DFT results

[r2SCAN molecular dynamics] initially bare Mo(110), then modified (added N: 4.8 per nm²), recoil ejection of Mo from the surface, kick along the outward normal to the Mo atom, which has 10 Mo-Mo and 2 Mo-N bonds to the surface and lies 0.94 Å below the highest atom, 0.84 nm² cell at 0 K, one trajectory after a recoil of 10.45 eV: force pulling the Mo back (at 13.08 fs) = 3.55 eV/Å, force pulling the Mo back (at 23.96 fs) = 1.85 eV/Å, force pulling the Mo back (at 37.92 fs) = 2.51 eV/Å, force pulling the Mo back (at 50.6 fs) = 2.76 eV/Å, force pulling the Mo back (at 67.28 fs) = 2.52 eV/Å, force pulling the Mo back (at 86.92 fs) = 2.29 eV/Å